DFT results

With LDA, we obtain for Al1 As1 Ga1 Sb1 in P3m1, trigonal a mean electron effective mass of 0.12 electron masses.
Calculations on Ba2Sb in I4/mmm with rVV10 yield a computed band gap of 0.00 eV.
With r2SCAN, we obtain for HgBe4Se2Te3 in R3m a hole mass (harmonic mean over directions) of 0.359 m_e.
Calculations on Ba1 Cu1 Ga1 Pd1 in R3m, rhombohedral with PET-MAD-S 1.6 (machine-learned potential) yield a shear modulus (Hill average) of 18.85 GPa, a Young's modulus (Hill average) of 50.81 GPa, an elastic constant C11 of 108.3 GPa, an elastic constant C12 of 53.34 GPa, an elastic constant C13 of 34.62 GPa and an elastic constant C33 of 63.78 GPa.
Calculations on S3 Se2 Te1 Zr3 in P3m1, trigonal (biaxially strained by -2.4% in the (0001) plane) with BEEF-vdW yield a computed band gap of 0.00 eV.
Calculations on YLuTi2N2O4 in C2 with PBEsol yield a mean electron effective mass of 0.76 electron masses.
With r2SCAN+rVV10, we obtain for Mo1 Pt2 Se4 Te2 in P-3m1, trigonal a volume of 22.7 Å³ per atom.
With AM05, we obtain for V2ZnN in P63/mmc a computed band gap of 0.00 eV.
With r2SCAN, we obtain for chalcopyrite CuGaTe<sub>2</sub> (uniaxial [100] strain of +1%) a volume of 27.4 Å³ per atom.
With PBEsol, we obtain for Lu2 Mg1 O6 Rh1 in R-3, rhombohedral a net magnetic moment of 0.07 μB per atom.
Calculations on Hf1 Mg1 Pt1 Zn1 in F-43m, cubic (under biaxial strain of +1.5% in the (001) plane, other dimensions fixed) with HSE12s yield a computed band gap of 0.00 eV.
Calculations on Cd1 Mg2 O4 Zn1 in P-42m, tetragonal with PBEsol+U yield an elastic Debye temperature of 390.4 K.
Calculations on In1 N2 Sc1 in P4/nmm, tetragonal with LDA yield a shear modulus (Hill average) of 130.2 GPa, a Young's modulus (Hill average) of 323.9 GPa, an elastic constant C11 of 400.9 GPa, an elastic constant C12 of 92.46 GPa and an elastic constant C13 of 140.0 GPa.
Calculations on Zr2W2C3 in R-3m with PBEsol yield a resistivity at 300 K of 51.1 μΩ cm.
Calculations on Al1 Ba2 Ga3 O8 in P1, triclinic with HSE06 yield a formation energy of -2.52 eV per atom.
With PBEsol, we obtain for Cd1 S4 Se2 Zn5 in P3m1, trigonal (remark: without LO-TO splitting) a highest zone-center phonon frequency of 337 cm⁻¹.